DFT results

CH3C(N)NCO on Cu(111)
functional: rev-vdW-DF2
shortest bond from adsorbate N to surface Cu: 1.94 Å
C-H bond length within the adsorbate: 1.10 Å
C-C bond length within the adsorbate: 1.50 Å
longest C-N bond length within the adsorbate: 1.40 Å
C-O bond length within the adsorbate: 1.17 Å